{"compound": "tetragonal MoCoNi2", "space_group": "I4/mmm, #139", "system": "(100) surface plane, thickness t = 8.7 Å", "method": "HSE", "remark": "doubtful: it includes the strain energy of another functional's geometry", "surface energy γ [J m-2]": 2.9}
{"compound": "monoclinic ZrPS", "space_group": "C2/m, #12", "system": "Te replacing S (TeS), substitution level 1/10", "method": "rMS-RPBEl", "remark": "doubtful: it includes the strain energy of another functional's geometry", "substitution energy E_sub [eV]": 1.7}
{"compound": "monoclinic NbWTe4", "space_group": "Cm, #8", "method": "rev-vdW-DF2", "average spacing between neighboring layers [angstrom]": 6.846}
{"compound": "trigonal InGaAlSb3", "space_group": "P3m1, #156", "system": "neutral In-site vacancy (VIn) (site 2 of 2), simulation box of 36 atoms", "method": "PBEsol0", "remark": "doubtful", "total spin magnetic moment of the cell [μ_B]": 0.000, "maximum site-projected spin moment [μ_B]": 0.199}